DFT results

C14H14N2O6Sn [C2/c] by HSE06 => calculated minimum direct band gap 4.24 eV, calculated E_gap with SO coupling 4.21 eV, calculated direct band gap with SOC 4.24 eV
orthorhombic C₂H₆O₂S [Cmcm] by r2SCAN+rVV10 => calculated minimum direct band gap 6.85 eV
trigonal Ba₃IrO₉Tb₂ [P3̄m1] by HSE06 (remark: 4f levels left out) => calculated minimum direct band gap 1.96 eV
rhombohedral cesium dichloroiodide (CsICl₂) [R3̄m] by HSE06 => calculated minimum direct band gap 3.86 eV, calculated E_gap with SO coupling 3.37 eV, calculated direct band gap with SOC 3.61 eV